Simulation summary

When Y2CuZn3Ga4 (space group P-4m2) is calculated with DFT-r2SCAN, the shortest Zn–Ga bond length is 2.40 Å, the shortest Cu–Ga bond length is 2.47 Å and the shortest Y–Ga bond length is 3.13 Å.
When GdNiSb2 (space group P4/nmm) is calculated with DFT-r2SCAN, the formation energy from the elements is -0.75 eV atom⁻¹.
We ran r²SCAN+rVV10 on Rb₂PaCl₇ (space group C2/c, monoclinic) and found that its calculated Eg^dir (with SOC) is 2.07 eV.
When KAu(SO4)2 (space group C2/c) is calculated with DFT-r2SCAN, the linear pressure coefficient of Eg is -2.6 meV/GPa, the calculated dE_g/d ln V is 0.06 eV, the calculated logarithmic volume derivative of the minimum direct bandgap is -0.35 eV and the bulk modulus of elasticity is 21.8 GPa.